Computed values

We ran r2SCAN on In2Ir2Sr3 (Pbcm) and found that its partial DOS of Sr 4d states at E_F per eV and Sr atom is 0.23, its partial DOS of Ir 5d states at E_F per eV and Ir atom is 0.33, its partial DOS of In 5s states at E_F per eV and In atom is 0.028 and its partial DOS of In 5p states at E_F per eV and In atom is 0.51.

When Cl9CsRb2Sb2 (P-3m1) is calculated with r2SCAN+rVV10, the average Bader volume of Cs is 39.0 Å³, the average Bader volume of Rb is 30.3 Å³, the average Bader volume of Sb is 18.0 Å³ and the average Bader volume of Cl is 33.3 Å³.

We ran r2SCAN on zinc titanium nitride (I-42d) and found that its bulk modulus B_0 is 172 GPa.

We ran r2SCAN on CuRh2Sn (P4/mmm) and found that its resistivity × MFP, worst axis is 17.0 ×10⁻¹⁶ Ω m².

When F5Fr3Na2 (I4/mmm) is calculated with r2SCAN shifted to the HSE06 gap, the threshold energy for direct absorption of 1 per micrometer is 7.07 eV, the calculated absorption onset relative to the band gap is 0.53 eV, the threshold energy for direct absorption of 10 per micrometer is 8.22 eV, the α at 589 nm (direct transitions only) is 0.00 per μm and the limiting efficiency of a 0.5-micrometre-thick solar cell based on the direct absorption spectrum is 0.0 %.

When BaIn2Mg4 (R-3m) is calculated with r2SCAN, the average Bader volume of Ba is 32.0 Å³, the average Bader volume of Mg is 11.1 Å³ and the average Bader volume of In is 60.4 Å³.

We ran r2SCAN+U shifted to the HSE06 gap on Co9Li3O16 (P1) and found that its n_∞ is 2.57, its ε_inf is 6.61, its 589 nm refractive index is 3.11, its static electronic birefringence is 0.133, its optical anisotropy Δn (589 nm) is 0.495 and its threshold energy for direct absorption of 1 per micrometer is 2.00 eV.

We ran r2SCAN on perovskite-type BEuRh3 and found that its principal EFG component V_zz at the Eu site is 0.00 ×10²¹ V/m², its principal EFG component V_zz at the Rh site is -6.66 ×10²¹ V/m², its rhodium electric field gradient (EFG) asymmetry parameter is 0.00 and its principal EFG component V_zz at the B site is 0.00 ×10²¹ V/m².

We ran r2SCAN+U on CaCoO12P4 (C2/c) and found that its energy above the ground-state hull is 0.0 meV/atom and its volumetric mass density is 2.97 g/cc.

We ran r2SCAN on La2Y4Ge3O2 (I4/mmm) and found that its C11 is 162 GPa, its C12 is 70.0 GPa, its C13 is 34.8 GPa, its C33 is 146 GPa, its C44 is 37.3 GPa and its C66 is 71.2 GPa.

We ran r2SCAN on FMo2O7Sc (P2/c) and found that its bulk/shear modulus ratio is 2.17, its longitudinal speed of sound is 6.61 km/s, its v_t is 3.53 km/s, its mean acoustic wave velocity is 3.94 km/s, its Debye temperature is 499 K and its minimum lattice thermal conductivity κ_min is 1.4 W/(m K).

We ran r2SCAN+rVV10 on La6P2S3Te (C2/m) and found that its partial DOS of La 5d states at E_F per eV and La atom is 0.58, its partial DOS of La 4f states at E_F per eV and La atom is 0.12, its partial DOS of P 3p states at E_F per eV and P atom is 0.075, its partial DOS of Te 5s states at E_F per eV and Te atom is 0.002, its partial DOS of Te 5p states at E_F per eV and Te atom is 0.060 and its partial DOS of S 3p states at E_F per eV and S atom is 0.050.